compound & symmetry & system & functional & remark & ΔE_sub [eV] \\
\hline
Mg3NbCo8 & P3m1 & Cu substituting for Mg (next to 12 Co, 3 Mg and 1 Nb), 1 in 9 & MACE-MPA-0 (machine-learned potential) & - & 0.49 \\
YScO3 & R3 & Pb substituting for Sc (site 2 of 2), 1 in 8 & WC & doubtful: it includes the strain energy of another functional's geometry & 7.27 \\